Calculated properties

DFT (r2SCAN) gives triclinic SrMg2(AsO4)2 in P-1, #2 an elastic stiffness constant C44 of 47.6 GPa, an elastic stiffness constant C55 of 48.2 GPa, an elastic stiffness constant C66 of 45.5 GPa, an elastic stiffness constant C14 of 9.5 GPa, an elastic stiffness constant C15 of 8.8 GPa and an elastic stiffness constant C16 of 7.2 GPa.

DFT (r2SCAN) predicts that orthorhombic YNiGeSi in Cmcm, #63 has an elastic stiffness constant C11 of 185 GPa, an elastic stiffness constant C12 of 80.4 GPa, an elastic stiffness constant C13 of 61.9 GPa, an elastic stiffness constant C22 of 196 GPa, an elastic stiffness constant C23 of 106 GPa and an elastic stiffness constant C33 of 208 GPa.

r²SCAN+rVV10 gives CaLaAuSe3 in Cmcm an elastic stiffness constant C44 of 6.5 GPa, an elastic stiffness constant C55 of 24.8 GPa and an elastic stiffness constant C66 of 24.6 GPa.

DFT (r2SCAN) gives tetragonal WNiIr2 in I4/mmm, #139 an elastic stiffness constant C11 of 463 GPa, an elastic stiffness constant C12 of 253 GPa, an elastic stiffness constant C13 of 269 GPa, an elastic stiffness constant C33 of 505 GPa, an elastic stiffness constant C44 of 191 GPa and an elastic stiffness constant C66 of 239 GPa.